Simulation summary

| crystal | symmetry | case | theory | remark | substitution energy [eV] |
|---|---|---|---|---|---|
| ordered W0.5Mo0.5Al5 | P312 | substitutional cadmium on the aluminum site (site 5 of 5), site fraction 1/40 | DFT (PBE) | - | 1.33 |
| calcium diazenide | I4/mmm | substitutional carbon on the nitrogen site, site fraction 1/16 | LAK | doubtful: it includes the strain energy of another functional's geometry | -0.06 |
| Zn5HgS3Se3 | P3m1 | substitutional copper on the zinc site (site 1 of 5), site fraction 1/15 | PET-MAD-S 1.6+D3(BJ) (machine-learned potential) | - | 1.71 |
| ordered Mg0.5Zn0.5O | C2 | substitutional indium on the zinc site (site 3 of 3), site fraction 1/9 | DFT-LDA | doubtful: it includes the strain energy of another functional's geometry | 1.31 |
| Sc2YN3 | P-3m1 | substitutional oxygen on the nitrogen site (next to 3 Sc and 3 Y), site fraction 1/12 | vdW-DF | doubtful: it includes the strain energy of another functional's geometry | -3.02 |
| ordered AlSe0.875S0.125 | P3m1 | substitutional tellurium on the selenium site (site 4 of 7), site fraction 1/28 | MACE-MPA-0+D3(BJ) (machine-learned potential) | - | 0.96 |
| PtHfSe4 | P-3m1 | substitutional phosphorus on the selenium site (next to 3 Pt), site fraction 1/16 | rev-vdW-DF2 | - | 0.68 |
| C15 Ni2Hf | - | substitutional gold on the nickel site, site fraction 1/16 | DFT-LDA | doubtful: it includes the strain energy of another functional's geometry | 0.55 |
| InNa3O2 | Pmmm | Zn substituting for In, 1 in 4 | DFT-LDA | doubtful: it includes the strain energy of another functional's geometry | -0.65 |
| Cs2YAgCl6 | Fm-3m | Cu substituting for Ag, 1 in 4 | PET-OMAD-S (machine-learned potential) | - | 0.31 |
| Zn3CdMg2O6 | Cm | substitutional lanthanum on the magnesium site (site 2 of 2), site fraction 1/6 | PET-MAD-S 1.6 (machine-learned potential) | - | -0.45 |
| AlGa2As3 | P6_3mc | substitutional cadmium on the gallium site (site 2 of 2), site fraction 1/12 | DFT (PBEsol) | - | 1.07 |